LDA gives Np2Pt2Sn (P4/mbm) a N(E) within ~0.2 eV of EF of 3.317 states/eV per atom, a DOS spin polarization near EF of 79.81 % and a largest atomic spin magnetic moment of 3.167 μB.